| Formula | Symmetry | System | Theory | Remark | Result | lab value |
|---|---|---|---|---|---|---|
| LiTiPdIn | F-43m | - | SevenNet-l3i5 (machine-learned potential) | - | wavenumber of the lowest-lying optical phonon at the Brillouin zone centre (negative if imaginary) 153.2 cm⁻¹ | - |
| Hf2N2AtBr | C2/c | - | PET-MAD-S 1.6+D3(BJ) (machine-learned potential) | - | ΔE<sub>f</sub> -1.83 eV/atom | - |
| Au<sub>4</sub>Ca<sub>4</sub>BiSb<sub>3</sub> (gold calcium bismuth antimonide) | P-43m, #215 | - | PET-MAD-S 1.6 (machine-learned potential) | - | isotropic shear modulus μ (Hill approximation) 30.17 GPa; Young's modulus (Voigt–Reuss–Hill average) 77.00 GPa; frequency of the highest optical mode at Γ in the computed cell 208.6 cm⁻¹; E<sub>mix</sub> (ref. AuCaBi and AuCaSb, both F-43m) 1.227 meV atom⁻¹; Poisson's ratio (Hill) 0.276; longitudinal wave velocity of the polycrystalline aggregate 3.487 km s⁻¹ | - |
| ordered Mg<sub>0.25</sub>Cd<sub>0.25</sub>Zn<sub>0.5</sub>O | Pmm2, #25 | - | vdW-DF2 | - | theoretical band gap E<sub>g</sub> 0.80 eV | - |
| Co-Au compound CoAu | P4/nmm, #129 | - | EAM (force field) | without LO-TO splitting | maximum zone-center phonon frequency (no LO-TO splitting) 245 cm⁻¹ | - |
| Pb2Si3 | R-3m | on the lattice of Sn2Si3 | BEEF-vdW | - | D(E) averaged from about 0.2 eV below to about 0.2 eV above E<sub>F</sub> 0.081 states/eV per atom | - |
| ReO3-type ZrCaF<sub>6</sub> | - | - | DD-RSH-CAM | - | theoretical lowest direct band-gap energy E<sub>dir</sub> 14.40 eV | - |
| MoWB (molybdenum tungsten boride) | Cmcm, #63 | - | DFT-PBEsol | - | bulk resistivity at room temperature 15.5 μΩ-cm | - |
| Mo-V compound MoV | Pm-3m, #221 | - | HSEsol | without LO-TO splitting | maximum zone-center phonon frequency (no LO-TO splitting) 316 cm⁻¹ | - |
| ordered Hf<sub>0.5</sub>Ti<sub>0.5</sub>SiS<sub>4</sub> | I-4m2, #119 | - | TASK | doubtful | m<sub>e</sub>* 2.21 m_0 | - |
| ordered Ga<sub>0.25</sub>Al<sub>0.75</sub>N | R-3m, #166 | -2% (0001) biaxial strain | DFT (r2SCAN) | - | mean atomic volume 8.2 Å3/atom | - |
| chalcopyrite GaAgS<sub>2</sub> | - | uniaxially strained by +1.5% along [001] | DFT (r2SCAN) | - | cell length a 5.722 Å; lattice constant c 10.55 Å; density 4.649 g/cc; avg. NN distance r<sub>NN</sub> 2.355 Å; minimum first-shell coordination distance d<sub>min</sub> of Ag 2.554 Å; maximum first-shell bond length around silver 2.554 Å | unstrained GaAgS2 (I-42d): a = 5.757 Å; unstrained GaAgS2 (chalcopyrite, I-42d): density 4.7 g/cm³ (298 K) |
| AlAsO4 | P2/c | - | CHGNet 0.3.0 (machine-learned potential) | - | isotropic shear modulus μ (Hill approximation) 108.9 GPa; Young's modulus (Voigt–Reuss–Hill average) 278.4 GPa; Poisson's ratio (Hill) 0.278; longitudinal wave velocity of the polycrystalline aggregate 8.409 km s⁻¹; transverse sound velocity v<sub>t</sub> of the polycrystalline aggregate 4.663 km s⁻¹; θ<sub>D</sub> from elastic constants 738.9 K | - |
| ZnBeGeSiAs<sub>4</sub> | I-4, #82 | - | hybrid DFT (HSE06) | without LO-TO splitting | maximum zone-center phonon frequency (no LO-TO splitting) 512 cm⁻¹ | - |
| SrZrN<sub>2</sub> (strontium zirconium nitride) | R-3m, #166 | +2.4% (0001) biaxial strain | GLLB-SC | - | theoretical band gap E<sub>g</sub> 1.86 eV | - |
| SrCu<sub>2</sub>Te<sub>2</sub> (strontium copper telluride) | I4/mmm, #139 | uniaxially strained by -1.2% along [100] | rev-vdW-DF2 | without LO-TO splitting | maximum zone-center phonon frequency (no LO-TO splitting) 144 cm⁻¹ | - |
| TiMoN<sub>2</sub> (titanium molybdenum nitride) | Pnnm, #58 | - | DFT-PBEsol | - | theoretical band gap E<sub>g</sub> 0.00 eV | - |
| TaCo<sub>2</sub>P<sub>2</sub> (tantalum cobalt phosphide) | P-3m1, #164 | constrained to the ZrCo<sub>2</sub>P<sub>2</sub> lattice | DFT (r2SCAN) | - | bulk resistivity at room temperature 30.1 μΩ-cm | - |
| Ta-V-Mn compound TaVMn | Imma, #74 | - | DFT-PBEsol | - | ΔE<sub>f</sub> -0.26 eV/atom | - |
| AlNaAsH | P6<sub>3</sub>mc, #186 | - | evGW0@r²SCAN | - | theoretical lowest direct band-gap energy E<sub>dir</sub> 4.082 eV | - |
| Y<sub>2</sub>MnZnC (yttrium manganese zinc carbide) | P4/mmm, #123 | - | DFT (r2SCAN) | doubtful | mean atomic volume 19.3 Å3/atom | - |
| CdPb<sub>3</sub>S<sub>2</sub>Se<sub>2</sub> | R-3m, #166 | - | DFT-PBEsol | - | hole conductivity effective mass (directional harmonic mean) 0.340 m_0; isotropic shear modulus μ (Hill approximation) 24.09 GPa; Young's modulus (Voigt–Reuss–Hill average) 63.93 GPa; elastic constant C<sub>11</sub> 87.99 GPa; elastic constant C<sub>12</sub> 48.63 GPa | - |
| CsCaCl<sub>3</sub> (cesium calcium chloride) | P4/mbm, #127 | - | PBEsol+D3(BJ) | - | theoretical band gap E<sub>g</sub> 5.36 eV | - |
| Zr2PdSi2 | Immm | - | WC | - | D(E) averaged from about 0.2 eV below to about 0.2 eV above E<sub>F</sub> 0.636 states/eV per atom | - |